1. V_O with added H near the a-SiO$_2$/a-InGaZnO$_4$ interface (model 2), a-SiO$_2$ side of interface 2, d = 0.5 Å: HISS (remark: one site in one model; includes a wider rearrangement of the stack; the passivant doesn't stay bonded at the defect; its depth differs with its charge; not checked against measurements) H binding energy with E$_F$ at the valence band edge of a-InGaZnO$_4$ (free-atom reference, positive = bound) 5.92 eV, binding energy E$_b$ referenced to an isolated H atom, positive for a bound state, for the Fermi level at the middle of the amorphous InGaZnO$_4$ band gap 4.15 eV
2. near-interfacial Zn-on-In defect (H added) in Al$_2$O$_3$ (amorphous) on In$_2$O$_3$(001) (bixbyite), at a depth of 3.9 Å from interface 1 in bixbyite In$_2$O$_3$: hybrid DFT (HSE06) (remark: one site in one model; not checked against measurements) energy gain on capture of a free H atom (positive if bound) without change of the charge state +1 4.12 eV, energy gain on capture of a free H atom (positive if bound) without change of the charge state 0 4.95 eV, energy gained by binding a free H atom with the Fermi level at the top of the valence band of bixbyite In$_2$O$_3$ 5.02 eV, binding energy relative to an isolated H atom with the Fermi level at midgap of bixbyite In$_2$O$_3$ (positive = bound) 4.51 eV, H binding energy E$_b$ (free-atom reference, positive if bound, E$_F$ at the bixbyite In$_2$O$_3$ CBM) 3.21 eV
3. Hf_Zn-H complex near the a-HfO$_2$/a-InGaZn$_4$O$_7$ interface, a-InGaZn$_4$O$_7$ side of interface 1, d = 2.1 Å: HISS (remark: one site in one model; not checked against measurements) H binding energy with E$_F$ at the valence band edge of a-InGaZn$_4$O$_7$ (free-atom reference, positive = bound) 6.06 eV, binding energy E$_b$ referenced to an isolated H atom, positive for a bound state, for the Fermi level at the middle of the amorphous InGaZn$_4$O$_7$ band gap 4.36 eV, detachment energy of hydrogen as a free atom when the Fermi level lies at the conduction band edge of amorphous InGaZn$_4$O$_7$ 2.66 eV
4. N dangling bond (backed by two Si) with added H near the interface of SiO2 on Si3N4, a-Si$_3$N$_4$ side of interface 2, d = 3.7 Å: hybrid DFT (HSE06) (remark: one site in one model; a lower structure may be missing; not checked against measurements) energy gain on capture of a free H atom (positive if bound) without change of the charge state 0 5.07 eV, binding energy E$_b$ referenced to an isolated H atom, positive for a bound state, for the Fermi level at the middle of the amorphous Si$_3$N$_4$ band gap 3.96 eV, detachment energy of hydrogen as a free atom when the Fermi level lies at the conduction band edge of amorphous Si$_3$N$_4$ 1.74 eV
5. N on O's site with added H near the interface of amorphous HfO2 on amorphous InGa3Zn2O8, 6.4 Å into the amorphous InGa3Zn2O8 from interface 1: hybrid DFT (HSE06) (remark: one site in one model; the passivant doesn't stay bonded at the defect; its depth differs with its charge; not checked against measurements) energy gain on capture of a free H atom (positive if bound) without change of the charge state +1 4.10 eV
6. Si dangling bond (backed by three O) with added H near the interface of SiO2 on Si(111), a-SiO$_2$ side of interface 2, d = 4.8 Å: hybrid DFT (HSE06) (remark: one site in one model; a lower structure may be missing; this method missed its lab check) energy gain on capture of a free H atom (positive if bound) without change of the charge state 0 4.27 eV, E$_b$ vs. free H atom (E$_F$ = E$_V$ of Si, positive if bound) 4.26 eV, energy required to remove H as a free atom with E$_F$ at the center of the Si bandgap 4.27 eV, binding energy relative to an isolated H atom with the Fermi level at the Si conduction band minimum (positive = bound) 4.27 eV
7. missing gallium atom with added H near the interface of amorphous Al$_2$O$_3$ on amorphous InGa$_3$Zn$_2$O$_8$, a-InGa$_3$Zn$_2$O$_8$ side of interface 1, d = 2.2 Å: DFT (r2SCAN) (remark: one site in one model; not checked against measurements) H binding energy with E$_F$ at the valence band edge of a-InGa$_3$Zn$_2$O$_8$ (free-atom reference, positive = bound) 4.97 eV
8. Ga dangling bond (backed by three N) with added H near the interface of SiO2 on GaN(1-100), z = 0.6 Å into GaN, with z = 0 at interface 1: hybrid DFT (HSE06) (remark: one site in one model; a lower structure may be missing; not checked against measurements) energy gain on capture of a free H atom (positive if bound) without change of the charge state 0 3.32 eV, H binding energy E$_b$ (free-atom reference, positive if bound, E$_F$ at the GaN CBM) 3.32 eV
9. carbon dangling bond (three silicon neighbors) with added hydrogen near the interface between SiO$_2$ and the (11$\bar{2}$0) face of 4H-SiC, interface 2, depth 0.9 Å on the 4H-SiC side: hybrid DFT (HSE06) (remark: one site in one model; a lower structure may be missing; this method missed its lab check) energy gain on capture of a free H atom (positive if bound) without change of the charge state 0 4.32 eV, energy released on capture of an isolated hydrogen atom from vacuum (E$_F$ − E$_V$ = 0 in 4H-SiC) 4.32 eV, binding energy relative to an isolated H atom with the Fermi level at midgap of 4H-SiC (positive = bound) 4.32 eV, BE w.r.t. free H atom (positive = bound, E$_F$ at 4H-SiC CB edge) 3.12 eV
10. O vacancy with added H near the interface of La-doped HfO2/SiO2 on Si(001), 0.2 Å into the amorphous HfO2 from interface 2, the first interface of SiO2 with HfO2: DFT (r2SCAN) (remark: one site in one model; includes a wider rearrangement of the stack; a lower structure may be missing; the passivant doesn't stay bonded at the defect; its depth differs with its charge; not checked against measurements) E$_b$ vs. free H atom (E$_F$ = E$_V$ of Si, positive if bound) 2.16 eV
11. O vacancy with added H near the interface of orthorhombic Hf0.5Zr0.5O2(100) on amorphous SiO2, located 0.3 Å inside the orthorhombic Hf$_{0.5}$Zr$_{0.5}$O$_2$ layer from interface 1: DFT (r2SCAN) (remark: one site in one model; includes a wider rearrangement of the stack; not checked against measurements) energy gain on capture of a free H atom (positive if bound) without change of the charge state -1 3.20 eV, binding energy (positive if bound) relative to a free H atom (Fermi level at the CBM of orthorhombic Hf0.5Zr0.5O2) 3.02 eV
12. Mg on Ga's site with added H near the interface of amorphous Al2O3 on amorphous InGaZnO4, 2.3 Å into the amorphous InGaZnO4 from interface 1: HISS (remark: one site in one model; includes a wider rearrangement of the stack; not checked against measurements) energy gain on capture of a free H atom (positive if bound) without change of the charge state +1 3.81 eV, H binding energy with E$_F$ at the valence band edge of a-InGaZnO$_4$ (free-atom reference, positive = bound) 6.29 eV, binding energy E$_b$ referenced to an isolated H atom, positive for a bound state, for the Fermi level at the middle of the amorphous InGaZnO$_4$ band gap 4.52 eV